Within DFT (LDA), the (001) facet of KLiCu₂Cl₄ [I222] (thickness t = 16.0 Å) is found to have an electron affinity of 3.24 eV.
Within DFT-r2SCAN, a neutral W vacancy (next to 2 Nb and 6 W) in NbW5Mo2 [C2/m] (24-atom cell) is found to have a mean outward shift of the defect site's first shell of neighbours of -0.021 Å and a largest shift of a host atom of 0.088 Å.
Within DFT-r2SCAN, the (010) facet of Rb₂CdZn₂S₄ [C2/m] (thickness t = 7.7 Å) is found to have an ionization energy of 4.98 eV.
O_{N} (next to 6 Ta) in Ta₂NbN₃ [Amm2] (dopant: O, 16.7%) was studied in DFT-PBEsol, where its density of states within about 0.4 eV of the Fermi level equals 0.283 states/eV per atom.
Y_{Ba} in BaRh₃Ge₂ [P6/mmm] (1/6 substitution) was studied in optB86b-vdW, where its density of states within about 0.4 eV of the Fermi level equals 0.363 states/eV per atom.
Within rev-vdW-DF2, PbCdSe₂ [P6₃mc] is found to have a hole mass (harmonic mean over directions) of 1.236 m_e.
The (110) surface of L10 FeNi [P4/mmm] (7.0 Å film) was studied in DFT-PBEsol, where its mean distance to the nearest neighbour equals 2.431 Å, its distance between the film's outermost nuclei equals 5.217 Å and its shortest distance between two atoms equals 2.422 Å.
Within DFT-PBEsol, the (100) facet of Zr₂CSi [Pmn2₁] (thickness t = 6.4 Å) is found to have a surface energy of 1.87 J/m2.
Fe_{Mg} (4-fold site) in majindeite (Mg₂Mo₃O₈) (1/4 substitution) was studied in DFT-PBEsol (remark: doubtful: this method may have relaxed the cell to another structure than the given one), where its substitution energy equals 3.68 eV.
Sn_{Mg} (12-fold site) in Mg₂Si [Pnma] (1/16 substitution) was studied in OFR2, where its density of states within about 0.4 eV of the Fermi level equals 0.226 states/eV per atom.
Within DFT-r2SCAN, the (010) surface of Ca3Ni2Sn4 [C2/m] (6.8 Å film) is found to have a density of states within about 0.2 eV of the Fermi level of 0.561 states/eV per atom.
Sn substituting for Ga in LaPd4Ga [Cmmm] (12.5% Sn) was studied in DFT (LDA), where its density of states within about 0.4 eV of the Fermi level equals 0.384 states/eV per atom.
Within DFT-PBEsol, Ge_{Si} in ZrPd₂Si₂ [I4/mmm] (1/10 substitution) is found to have a substitution energy of 0.58 eV.
Within PET-OMat-S (machine-learned potential), Ni substituting for Pd (site 3 of 3) in vysotskite (PdS) [P42/m] (1 in 16) is found to have a substitution energy of 0.30 eV.
Within r2SCAN+D4, Te_{Se} (site 4 of 4) in MgCd₂SSe₂ [Cm] (1/12 substitution) (remark: doubtful: it includes the strain energy of another functional's geometry) is found to have a substitution energy of 0.75 eV.
Within r2SCAN+SOC, Ta_{W} in Sc₂W₂C₃ [P1̄] (1/10 substitution) is found to have a density of states within about 0.4 eV of the Fermi level of 0.312 states/eV per atom.